DFT results

formula & system & method & remark & result \\
\hline
bare (111)-oriented platinum surface & ordered monolayer of the carboxylic acid C13H10O2 (R-COOH → RCOO* + ½ H2, R = biphenyl-4-yl), 3.75 molecules per nm², 1 per cell & BEEF-vdW on rev-vdW-DF2 geometries & this kind of calculation missed its lab check; such changes were mostly too negative & work function change upon coating -1.82 eV \\
bare (110)-oriented copper surface & ordered monolayer of the amine C6H7N (R-NH2 → RNH2*, R = phenyl), 3.72 molecules per nm², 1 per cell & rev-vdW-DF2 & this kind of calculation missed its lab check; such changes were mostly too negative; a thicker slab binds a little more weakly & work function change upon coating -1.60 eV \\
bare anatase TiO2(101) slab & ordered monolayer of the carboxylic acid C13H23F3O2 (R-COOH → RCOO* + H*, R = 12,12,12-trifluorododecyl, H* on a surface anion), 3.88 molecules per nm², 3 per cell & r2SCAN+rVV10 on rev-vdW-DF2 geometries & this kind of calculation missed its lab check; such changes were mostly too negative; protons moved, so the layer isn't quite the equation's product & WF shift vs. uncoated substrate (flat-band vacuum-level step) -0.28 eV \\
bare rutile SnO2(110) & ordered monolayer of the sulfonic acid C6H6O3S (R-SO3H → RSO3* + H*, R = phenyl, H* on a surface anion), 3.11 molecules per nm², 2 per cell & BEEF-vdW on rev-vdW-DF2 geometries & this kind of calculation missed its lab check; sensitive to the slab's thickness; such changes were mostly too negative & WF shift vs. uncoated substrate (flat-band vacuum-level step) -1.53 eV \\
clean RuAl(110) surface & ordered monolayer of the carboxylic acid C11H5F17O2 (R-COOH → RCOO* + ½ H2, R = 1H,1H,2H,2H-perfluorodecyl), 2.28 molecules per nm², 2 per cell & optB88-vdW on rev-vdW-DF2 geometries & this kind of calculation missed its lab check; r2SCAN+rVV10's magnetism here may be an artefact; such changes were mostly too negative; noisy by about 0.05 eV & work function change upon coating -0.43 eV \\
uncovered β-Ga2O3 (010) surface & ordered monolayer of the alcohol C10H5F17O (R-OH → RO* + H*, R = 1H,1H,2H,2H-perfluorodecyl, H* on a surface anion), 2.91 molecules per nm², 2 per cell & rev-vdW-DF2 & this kind of calculation missed its lab check; such changes were mostly too negative & WF shift vs. uncoated substrate (flat-band vacuum-level step) -0.17 eV \\
clean AlN(10-10) surface & ordered monolayer of the thiol C7H8S (R-SH → RS* + H*, R = benzyl, H* on a surface anion), 4.32 molecules per nm², 2 per cell & rev-vdW-DF2 & this kind of calculation missed its lab check; such changes were mostly too negative & WF shift vs. uncoated substrate (flat-band vacuum-level step) -0.33 eV \\
clean GaN(10-10) surface & ordered monolayer of the carboxylic acid C9H18O2 (R-COOH → RCOO* + H*, R = octyl, H* on a surface anion), 3.04 molecules per nm², 1 per cell & r2SCAN+rVV10 on rev-vdW-DF2 geometries & this kind of calculation missed its lab check; such changes were mostly too negative & WF shift vs. uncoated substrate (flat-band vacuum-level step) -1.25 eV \\
bare α-Al2O3(0001) slab & ordered monolayer of the carboxylic acid C7HF5O2 (R-COOH → RCOO* + H*, R = pentafluorophenyl, H* on a surface anion), 2.04 molecules per nm², 2 per cell & r2SCAN+rVV10 on rev-vdW-DF2 geometries & this kind of calculation missed its lab check; such changes were mostly too negative; a surface atom has sunk, which raises the work function, and another form may be as low & WF shift vs. uncoated substrate (flat-band vacuum-level step) 0.24 eV \\
adsorbate-free wurtzite-structure ZnO(10-10) & ordered monolayer of the sulfonic acid C10H5F17O3S (R-SO3H → RSO3* + H*, R = 1H,1H,2H,2H-perfluorodecyl, H* on a surface anion), 2.98 molecules per nm², 1 per cell & r2SCAN+rVV10 on rev-vdW-DF2 geometries & this kind of calculation missed its lab check; such changes were mostly too negative & WF shift vs. uncoated substrate (flat-band vacuum-level step) 0.79 eV \\
bare MgO(100) & ordered monolayer of the alcohol C4H10O (R-OH → RO* + H*, R = butyl, H* on a surface anion), 4.55 molecules per nm², 2 per cell & r2SCAN+rVV10 on rev-vdW-DF2 geometries & this kind of calculation missed its lab check; such changes were mostly too negative; protons moved, so the layer isn't quite the equation's product & WF shift vs. uncoated substrate (flat-band vacuum-level step) 0.10 eV \\
bare (111)-oriented rhodium surface & ordered monolayer of the thiol C7H8S (R-SH → RS* + ½ H2, R = benzyl), 4.02 molecules per nm², 2 per cell & optB88-vdW on rev-vdW-DF2 geometries & this kind of calculation missed its lab check; such changes were mostly too negative; noisy by about 0.05 eV & work function change upon coating -1.52 eV \\
bare (111)-oriented silver surface & ordered monolayer of the thiol C11H24OS (R-SH → RS* + ½ H2, R = 11-hydroxyundecyl), 4.63 molecules per nm², 1 per cell & optB88-vdW on rev-vdW-DF2 geometries & this kind of calculation missed its lab check; without the metal adatoms that real thiolates bind; such changes were mostly too negative; noisy by about 0.05 eV & work function change upon coating -0.22 eV \\
clean TiC(100) surface & ordered monolayer of the thiol C10H5F17S (R-SH → RS* + ½ H2, R = 1H,1H,2H,2H-perfluorodecyl), 3.06 molecules per nm², 2 per cell & rev-vdW-DF2 & this kind of calculation missed its lab check; such changes were mostly too negative & work function change upon coating -0.15 eV \\
hydroxylated monoclinic ZrO2(-111) at a bridging-OH density of 4.5 nm⁻² & ordered monolayer of the aminosilane C12H29NSi (O-H* + R-SiMe2(NMe2) → O-SiMe2R* + HNMe2, R = octyl), 2.25 molecules per nm², 1 per cell & r2SCAN+rVV10 on rev-vdW-DF2 geometries & this kind of calculation missed its lab check; such changes were mostly too negative; includes a rearrangement of the surface & WF shift vs. uncoated substrate (flat-band vacuum-level step) 0.20 eV \\
clean NiAl(110) surface & ordered monolayer of the phosphonic acid C6H2F5O3P (R-PO(OH)2 → RPO3H* + ½ H2, R = pentafluorophenyl), 4.33 molecules per nm², 2 per cell & rev-vdW-DF2 & this kind of calculation missed its lab check; such changes were mostly too negative & work function change upon coating -0.43 eV \\